Computed values

[PBEsol on HSE06 geometries] Ga1 P1, complex of a missing Ga atom and a missing P atom, charge -1, spin 1/2, about Cs symmetry, nucleus: P with 4 Ga at 2.33 to 2.38 Å, 2.33 Å from the atom with the most spin, mean of 2 alike (remark: this charge is never the stable one; the isotropic part lacks core polarization; in a test radical the isotropic part was over 25% off the all-electron value): A_iso(³¹P) = 18.0 MHz, b(³¹P) (A∥ = a + 2b) = 9.03 MHz
[HSE06] In1 P1, missing P atom, charge +2, spin 1/2, about C3v symmetry, nucleus: P with 4 In at 2.51 to 2.59 Å, 2.51 Å from the atom with the most spin, mean of 3 alike (remark: this charge is never the stable one; the isotropic part lacks core polarization): A_iso(³¹P) = 6.40 MHz, b(³¹P) (A∥ = a + 2b) = 6.36 MHz
[HSE06] alpha-quartz SiO2, complex of a Ga atom occupying a Si lattice site and a P atom occupying a Si lattice site, charge -1, spin 1/2, about C1 symmetry, nucleus: P with 4 O at 1.54 to 1.70 Å, part of the defect and with the most spin (remark: this charge is never the stable one; the isotropic part lacks core polarization): A_iso(³¹P) = 3148 MHz, b(³¹P) (A∥ = a + 2b) = 140 MHz
[HSE06] β-Si3N4 [P63/m], P on Si's site next to P on Si's site, charge -1, spin 1/2, about C1 symmetry, nucleus: P with 4 N at 1.54 to 1.70 Å, part of the defect, 4.57 Å from the atom with the most spin (remark: this charge is never the stable one; the isotropic part lacks core polarization): A_iso(³¹P) = -0.23 MHz, b(³¹P) (A∥ = a + 2b) = 0.27 MHz